DFT results

| Formula | Case | Method | Remark | Result |
|---|---|---|---|---|
| zinc blende gallium arsenide | O replacing As next to Sn replacing Ga, ground-state configuration in each charge state | HSE | the pair may not be bound | relaxation volume ΔV_rel of the +2 charge state, Fermi energy at the valence band edge -0.1 Å^3; relaxation volume in charge state +2 with the Fermi level at the conduction band minimum 37.7 Å^3; minimum dE_f/dε over defect orientations for biaxial tensile strain in the (001) plane, q = +2, EF at the VBM -1 meV/%; largest (most positive) strain derivative of the formation energy among defect orientations, (001) biaxial tension, charge state +2, Fermi level at the valence band maximum 4 meV/%; dE_f/dε for uniaxial stress ∥ [110] (ε > 0 in tension, q = +2, EF = E_VBM, min. over orientations) -37 meV/%; max. dE_f/dε over orientations (uniaxial stress ∥ [110], tensile ε > 0, q = +2, EF = E_VBM) 40 meV/% |
| parallel-stacked MgCl2 (top)/PtSe2 (bottom) bilayer in the AbC AbC configuration | bottom-up stacking notation, uppercase anions, strained into a commensurate 1×1 cell | rev-vdW-DF2 with spin-orbit coupling | not checked against measurements | computed band gap Eg 1.10 eV |